First-principles data

With LC-ωPBE-D3(BJ)/SMD//B3LYP-D4, we obtain for the H3PO4-facilitated splitting of the Si–N linkage of Si(NH2)(OH)2-NHSiH3 (a molecular model of silicon nitride) by water in aqueous media (3 additional explicit water molecules, 1 M etchant, associative mechanism) (remark: this method missed its lab check) a Gibbs energy of the third intermediate relative to the separated reactants (adduct, 25 °C) of -28.3 kJ/mol, a Gibbs energy of the fourth transition state relative to the separated reactants (Si-N breaks, 25 °C) of -6.9 kJ/mol and a Gibbs energy of the product complex relative to the separated reactants (25 °C) of -53.0 kJ/mol.

Calculations on the aqueous cleavage of the Si-N bond of Si(NH2)2F-NHSiH3 (a cluster model of silicon nitride) by F⁻ (3 further explicit waters, etchant at 1 mol/L, associative path) with DLPNO-CCSD(T)/CBS//B3LYP-D4 plus ωB97M-V/SMD solvation (remark: this method missed its lab check) yield a Gibbs energy of the third intermediate relative to the separated reactants (adduct, 25 °C) of 36.5 kJ/mol, a Gibbs energy of the fourth transition state relative to the separated reactants (H transfer, 25 °C) of 57.3 kJ/mol, a Gibbs energy of the fourth intermediate relative to the separated reactants (adduct, 25 °C) of 55.5 kJ/mol, a Gibbs energy of the fifth transition state relative to the separated reactants (Si-N breaks, 25 °C) of 68.3 kJ/mol and a Gibbs energy of the product complex relative to the separated reactants (25 °C) of -10.0 kJ/mol.

Calculations on the aqueous cleavage of the Ti-O bond of Ti(OH)3-OTi(OH)3 (a cluster model of TiO2) by H2O2 (keeping its O-O bond) (3 further explicit waters, etchant at 1 mol/L, a path on which the metal first binds the new group) with ωB97M-V/SMD//B3LYP-D4 (remark: this method missed its lab check; includes the metal's uptake of water; the metal may hold too few waters; forms with a further bridge, which can be much lower, were left out) yield a Gibbs energy of the third intermediate relative to the separated reactants (with the bond whole and a new group other than water on the metal, 25 °C) of -30.4 kJ/mol, a Gibbs energy of the fourth transition state relative to the separated reactants (H transfer, 25 °C) of 21.6 kJ/mol, a Gibbs energy of the fourth intermediate relative to the separated reactants (with the bond whole and a new group other than water on the metal, 25 °C) of -14.8 kJ/mol, a Gibbs energy of the fifth transition state relative to the separated reactants (Ti-O breaks, 25 °C) of 22.2 kJ/mol and a Gibbs energy of the product complex relative to the separated reactants (25 °C) of -3.2 kJ/mol.

With ωB97M-V/SMD//B3LYP-D4, we obtain for the Ge-N bond-breaking reaction in wet etching of an oxidized germanium nitride surface (modeled as the cluster Ge(OH)3-NHGe(OH)3) by aqueous OH⁻ (3 additional explicit water molecules, 1 M etchant, associative mechanism) (remark: this method missed its lab check) a Gibbs energy of the third intermediate relative to the separated reactants (adduct, 25 °C) of -3.9 kJ/mol and a Gibbs energy of the product complex relative to the separated reactants (25 °C) of -29.5 kJ/mol.

With PBE0-D3(BJ)/SMD//B3LYP-D4, we obtain for the aqueous cleavage of the Si-N bond of Si(NH2)2F-NHSiH3 (a cluster model of silicon nitride) by H3PO4 (4 further explicit waters, etchant at 1 mol/L, associative path) (remark: this method missed its lab check) a Gibbs energy of the third intermediate relative to the separated reactants (adduct, 25 °C) of -57.8 kJ/mol, a Gibbs energy of the fourth intermediate relative to the separated reactants (adduct, 25 °C) of -62.1 kJ/mol, a Gibbs energy of the fifth transition state relative to the separated reactants (2 H transfers, 25 °C) of -56.3 kJ/mol, a Gibbs energy of the fifth intermediate relative to the separated reactants (adduct, 25 °C) of -89.7 kJ/mol, a Gibbs energy of the sixth transition state relative to the separated reactants (Si-N breaks, 25 °C) of -51.6 kJ/mol and a Gibbs energy of the product complex relative to the separated reactants (25 °C) of -97.3 kJ/mol.

Calculations on the aqueous cleavage of the Ti-O bond of Ti(OH)3-OTi(OH)3 (a cluster model of TiO2) by HO2⁻ (keeping its O-O bond) (3 further explicit waters, etchant at 1 mol/L, a path on which the metal first binds the new group) with ωB97M-V/C-PCM//B3LYP-D4 (remark: this method missed its lab check; includes the metal's uptake of water; the metal may hold too few waters; forms with a further bridge, which can be much lower, were left out) yield a Gibbs energy of the third intermediate relative to the separated reactants (with the bond whole and a new group other than water on the metal, 25 °C) of -86.0 kJ/mol, a Gibbs energy of the fourth transition state relative to the separated reactants (H transfer, 25 °C) of -39.9 kJ/mol, a Gibbs energy of the fourth intermediate relative to the separated reactants (with the bond whole and a new group other than water on the metal, 25 °C) of -63.5 kJ/mol, a Gibbs energy of the fifth transition state relative to the separated reactants (Ti-O breaks, 25 °C) of -35.5 kJ/mol and a Gibbs energy of the product complex relative to the separated reactants (25 °C) of -56.8 kJ/mol.

Calculations on acidic Si–O hydrolysis (cluster: SiF3-OSiH3, model for: SiO2, etchant: aq. H3O⁺) (3 additional explicit water molecules, 1 M etchant, associative mechanism) with ωB97M-V/C-PCM//B3LYP-D4 (remark: this method missed its lab check; probably too high, as the hydronium must stay beside the bond) yield a Gibbs energy of the third intermediate relative to the separated reactants (adduct, 25 °C) of 70.3 kJ/mol, a Gibbs energy of the fourth transition state relative to the separated reactants (Si-O breaks, 25 °C) of 75.4 kJ/mol and a Gibbs energy of the product complex relative to the separated reactants (25 °C) of 65.6 kJ/mol.

With r²SCAN-D4/SMD//B3LYP-D4, we obtain for the aqueous cleavage of the B-N bond of B(NH2)(OH)-NHB(NH2)2 (a cluster model of boron nitride) by acid hydrolysis with H3O⁺ (3 additional explicit water molecules, 1 M etchant, associative mechanism) (remark: this method missed its lab check) a Gibbs energy of the third intermediate relative to the separated reactants (adduct, 25 °C) of -49.6 kJ/mol, a Gibbs energy of the fourth transition state relative to the separated reactants (B-N breaks, 25 °C) of -15.7 kJ/mol and a Gibbs energy of the product complex relative to the separated reactants (25 °C) of -39.0 kJ/mol.